{"formula": "La2RbTe3", "sg": "#194", "xc": "r²SCAN+rVV10", "magnetization M [Bohr magnetons per atom]": 0.00}
{"formula": "MoO(AsO4)", "sg": "P4/n", "xc": "r²SCAN+U", "magnetization M [Bohr magnetons per atom]": 0.00}
{"formula": "Sn4NiFe4", "sg": "#12", "xc": "DFT (r2SCAN)", "magnetization M [Bohr magnetons per atom]": 1.23}
{"formula": "Bi4GeTe4", "sg": "P-3m1", "xc": "r²SCAN+D4", "magnetization M [Bohr magnetons per atom]": 0.00}
{"formula": "ScYN2", "sg": "#166", "xc": "hybrid DFT (HSE06)", "magnetization M [Bohr magnetons per atom]": 0.00}
{"formula": "In6Au5Se12I", "sg": "#42", "xc": "HSEsol", "magnetization M [Bohr magnetons per atom]": 0.00}
{"formula": "La3ThO6I", "sg": "C2/m", "xc": "DFT (r2SCAN)", "magnetization M [Bohr magnetons per atom]": 0.00}
{"formula": "MgCaSe2", "sg": "#166", "xc": "r²SCAN+rVV10", "magnetization M [Bohr magnetons per atom]": 0.00}
{"formula": "ilmenite-type SnMgO3", "sg": "#148", "xc": "HSE06+D3", "magnetization M [Bohr magnetons per atom]": 0.00}
{"formula": "CoAc2Si", "sg": "#160", "xc": "optB86b-vdW", "magnetization M [Bohr magnetons per atom]": 0.00}
{"formula": "Li7Ga9S16", "sg": "P1", "xc": "r²SCAN+rVV10", "magnetization M [Bohr magnetons per atom]": 0.00}
{"formula": "TlO(OH)", "sg": "R3m", "xc": "r²SCAN+rVV10", "magnetization M [Bohr magnetons per atom]": 0.00}
{"formula": "CaRh3Si2", "sg": "Imma", "xc": "DFT (r2SCAN)", "magnetization M [Bohr magnetons per atom]": 0.00}
{"formula": "In2BaTe4", "sg": "#97", "xc": "DFT (r2SCAN)", "magnetization M [Bohr magnetons per atom]": 0.00}
{"formula": "Mg8InBi6", "sg": "R-3", "xc": "r²SCAN+rVV10", "magnetization M [Bohr magnetons per atom]": 0.00}
{"formula": "W4YCaBa4N12", "sg": "#65", "xc": "DFT (r2SCAN)", "magnetization M [Bohr magnetons per atom]": 0.00}